Formula; Case; Theory; Remark; IR intensity per cell from the dynamic dipole normal to the surface [km/mol]
(101)-oriented alpha-cristobalite SiO2 with 4.9 Q3 Si-OH surface sites per nm²; band of the umbrella of CH3 bonded to O (one mode per cell) at the reacting site after the step O-H* + SiMe3(OMe) → O-SiMe2(OMe)* + CH4, 1.6 nm² supercell; r²SCAN+rVV10; "not checked against measurements; the product may have lower forms"; 0.3